{"compound": "trigonal KPtO6I", "space_group": "P312", "method": "DFT-HSE06", "remark": "doubtful", "formation energy per atom [eV/atom]": -0.67}
{"compound": "tetragonal Mg2La2Bi2O", "space_group": "I4/mmm", "method": "DFT-r2SCAN", "atomic volume [Å³ per atom]": 24.5}
{"compound": "tetragonal MnFeSi2", "space_group": "P4/mmm", "system": "neutral point defect Si_Fe, 32-atom cell", "method": "PBEsol+DMFT", "largest lasting magnetic moment of any d shell in the paramagnetic regime [Bohr magnetons]": 0.257, "largest instantaneous d-shell magnetic moment [Bohr magnetons]": 1.773}
{"compound": "orthorhombic Hf2Zn2Ga", "space_group": "Cmmm", "system": "(100) slab, 10.5 Å film", "method": "SCAN+rVV10", "electron work function [eV]": 4.57}